| crystal | case | theory | remark | total carbon spin population [electrons] | total oxygen spin population [electrons] | total silicon spin population [electrons] |
|---|---|---|---|---|---|---|
| 4H-SiC | complex formed by O substituting for C and O at an interstitial site, 4H, charge state +1, S = 1/2, hexagonal C site, approximately Cs symmetry | DD-PBE0 on HSE06 geometries | this charge is never the stable one | 0.21 | 0.11 | 0.67 |